Computed values

SrScCuTe3 in Cmcm, (110) surface, 4.0 Å film
functional: HSE06
theoretical energy band gap: 1.68 eV

FePt₂ in No. 139
functional: PBEsol+DMFT
largest persistent d-electron local moment in the paramagnet: 2.594 μB
maximum short-time (τ = 0) d-shell moment: 2.824 μB